crystal & space group & case & method & remark & result \\
\hline
monoclinic Bi2 Ca1 O8 Ru1 & P2/m, monoclinic & substitutional N on the O site (N$_\text{O}$) (site 1 of 3), 1/16 substitution & vdW-DF2 & doubtful: it includes the strain energy of another functional's geometry & ΔE$_{sub}$ 4.41 eV \\
trigonal Mg3 S4 Se2 Zn3 & P3m1, trigonal & substitutional Al on the Zn site (Al$_\text{Zn}$) (site 2 of 3), 1/12 substitution & GGA-PBEsol & doubtful: the moment doesn't fit the electron count, so bands are partly filled on this k-mesh & cell spin magnetic moment 0.552 μB; highest spin magnetic moment among all atomic sites 0.045 μB \\
tetragonal Co1 Ge4 Ir1(101) slab & P4/mmm, tetragonal & 6.6 Å thin film & GGA-PBEsol & - & work function Φ 4.71 eV \\
Cu4Al3 & R-3 & Zn substituting for Cu (next to 7 Al and 7 Cu), 12.5% Zn & MN15-L & - & electronic DOS in a window of about ±0.4 eV centered on the Fermi energy 0.250 states/eV per atom \\
monoclinic Pt4 S3 Se3 Te2 & Cm, monoclinic & nanosheet, 1 monolayer & DFT-LDA & doubtful: it includes the strain energy of another functional's geometry & formation enthalpy -0.36 eV per atom \\
Ba2CaFeO6 & Fm-3m & neutral Ba vacancy, 30-atom cell & GGA-PBEsol & - & electronic DOS in a window of about ±0.4 eV centered on the Fermi energy 0.546 states/eV per atom; spin polarisation of the electronic states near the Fermi level -57.25 %; cell spin magnetic moment 14 μB; highest spin magnetic moment among all atomic sites 2.189 μB \\
C1 F2 Sc2 & - & neutral Sc vacancy defect (Vac$_\text{Sc}$) in a sheet, 35-atom supercell & HSE & doubtful & cell spin magnetic moment 1 μB \\
rhombohedral Gd1 Na1 Se2 & R$\bar{3}$m, rhombohedral & - & HSE & doubtful: it includes the strain energy of another functional's geometry & formation enthalpy -1.88 eV per atom \\
HfZrIrCo & F-43m & - & HSE12s & not the ground state & electronic DOS in a window of about ±0.4 eV centered on the Fermi energy 0.358 states/eV per atom; spin polarisation of the electronic states near the Fermi level 48.30 %; highest spin magnetic moment among all atomic sites 1.979 μB \\
hexagonal B4 Hf1 Zr1 & P6/mmm, hexagonal & substitutional Ti on the Zr site (Ti$_\text{Zr}$), 1/4 substitution & SCAN+rVV10 & - & ΔE$_{sub}$ 0.21 eV \\
ZnNbF6 & P312 & (11-20) surface, 10.0 Å film & HSEsol & - & work function Φ 5.35 eV \\
trigonal Ni3 Rh1 Se8 & P$\bar{3}$m1, trigonal & nanosheet, 1 monolayer & DFT-LDA & doubtful & work function Φ 5.57 eV \\
monoclinic Al11 Ru1 Y1 & C2/m, monoclinic & substitutional Sc on the Y site (Sc$_\text{Y}$), 1/4 substitution & HISS & - & electronic DOS in a window of about ±0.4 eV centered on the Fermi energy 0.334 states/eV per atom \\
orthorhombic Al1 As1 In3 P3 & Pmm2, orthorhombic & neutral Al vacancy defect (Vac$_\text{Al}$), 32-atom supercell & r²SCAN & - & average outward movement of the atoms coordinating the defect site 0.018 angstrom; maximum change in position of a host atom 0.080 angstrom \\
tetragonal Bi8 Ca4 Ni3 & P$\bar{4}$m2, tetragonal & neutral Bi vacancy defect (Vac$_\text{Bi}$) (site 1 of 4), 30-atom supercell & GGA-PBEsol & - & electronic DOS in a window of about ±0.4 eV centered on the Fermi energy 0.658 states/eV per atom \\
tetragonal Sn2 Ta1 & I4/mcm, tetragonal & - & HSE & - & electronic DOS in a window of about ±0.2 eV centered on the Fermi energy 0.474 states/eV per atom \\